Simulation summary

Calculations on SrMgSe2 in R-3m with vdW-DF3-opt1 yield an E_f of -1.69 eV per atom.

Calculations on Cs4Zn2SnSi in Amm2 with HSE yield a calculated minimum vertical band gap of 0.886 eV.

Calculations on tetragonal CsKAl₂Pb₂ in P4mm, no. 99 with GGA-PBEsol yield a lowest optical-branch frequency at the BZ center (negative for an imaginary mode) of 24.85 cm⁻¹.

With HSE, we obtain for hexagonal BaPd in P6₃/mmc, no. 194 a V/N of 31.6 Å³/atom.

Calculations on Y2ZrInO in P4/mmm with mBEEF yield a DOS near EF (about ±0.2 eV) of 0.593 states/eV per atom.

Calculations on tetragonal Mg₆AlGe in P4/mmm, no. 123 with PET-OMat-S (machine-learned potential) (remark: without LO-TO splitting) yield a highest Γ-point phonon frequency of 261 cm⁻¹.

Calculations on chalcopyrite Ga₀.₅Al₀.₅As in I-42d, no. 122 with r²SCAN yield an E_f of -0.54 eV per atom.

Calculations on monoclinic PtNiS₄ in P2/m, no. 10 with r2SCAN+D3(BJ) yield a V/N of 17.1 Å³/atom.

Calculations on cubic CdSe in Fm-3m, no. 225 (-1% biaxial strain parallel to (001)) with HSE yield a lowest optical-branch frequency at the BZ center (negative for an imaginary mode) of 65.89 cm⁻¹.

Calculations on BeZn2S3 in Imm2 with vdW-DF3-opt2 yield a reciprocal of the direction-averaged inverse hole effective mass of 0.453 m0, a VRH shear modulus G of 42.06 GPa, a VRH Young's modulus of 107.6 GPa, a Poisson's ratio νH in the Hill approximation of 0.280 and a longitudinal acoustic velocity (polycrystalline average) of 6.087 km s⁻¹.

With GGA-PBEsol, we obtain for orthorhombic Ag₈In₃Sn in Imm2, no. 44 a longitudinal acoustic velocity (polycrystalline average) of 3.643 km s⁻¹, a vt (polycrystal) of 1.714 km s⁻¹ and a θD from the mean sound velocity of 217.1 K.

Calculations on HfZrAg2 in P4mm with GGA-PBEsol yield an elastic tensor component C13 of 105.7 GPa, an elastic tensor component C33 of 168.4 GPa, an elastic tensor component C44 of 81.90 GPa, a Poisson's ratio νH in the Hill approximation of 0.307, a longitudinal acoustic velocity (polycrystalline average) of 4.377 km s⁻¹ and a vt (polycrystal) of 2.308 km s⁻¹.

Calculations on TiZr2Mo in Fm-3m with GGA-PBEsol yield a V/N of 18.6 Å³/atom.

With HSE03, we obtain for tetragonal BaAl₄Ge₂Si in P4/mmm, no. 123 a DOS near EF (about ±0.2 eV) of 0.367 states/eV per atom.

Calculations on cubic Ba₂SrSeO₆ in Fm-3m, no. 225 with GW (G₀W₀@r2SCAN) yield a calculated minimum vertical band gap of 5.122 eV.

With r2SCAN+D3(BJ), we obtain for trigonal TiSn₃S₆Te₂ in P3m1, no. 156 a lowest optical-branch frequency at the BZ center (negative for an imaginary mode) of 16.05 cm⁻¹.